Simulation summary

Q: What does DFT (r2SCAN) give for orthorhombic TiGaSi (Cmcm, orthorhombic)?
A: The formation energy is -0.51 eV per atom.

Q: What does DFT (r2SCAN) give for orthorhombic Ce2CrN3 (Immm, orthorhombic)?
A: The field gradient Vzz (Cr) is -9.03 ×10²¹ V/m², the field gradient's asymmetry (Cr) is 0.92, the quadrupole coupling size (Cr) is 32.8 MHz and the highest NQR line (Cr) is 18.6 MHz.

Task: estimate the DFT (r2SCAN) result for tetragonal Sc2WRu5B2 (P4/mbm, tetragonal).
Answer: field gradient Vzz (Sc) 2.18 ×10²¹ V/m², field gradient's asymmetry (Sc) 0.91, quadrupole coupling size (Sc) 11.6 MHz, highest NQR line (Sc) 2.27 MHz, field gradient Vzz (W) -7.19 ×10²¹ V/m² and field gradient's asymmetry (W) 0.00

Q: What does DFT (r2SCAN) give for Mg3ZnGa3 (C2/m)?
A: The mean Bader charge (Mg) is 1.54 e, the mean Bader charge (Zn) is -0.78 e and the mean Bader charge (Ga) is -1.28 e.